Computed values

We ran r²SCAN on YAgPb [P6̄2m] and found that its average Bader charge of Y is 1.64 e, its average Bader charge of Ag is -0.47 e and its average Bader charge of Pb is -1.16 e.
We ran r²SCAN on KBO₂ [R3̄c] and found that its average Bader charge of K is 0.87 e, its average Bader charge of B is 2.40 e and its average Bader charge of O is -1.63 e.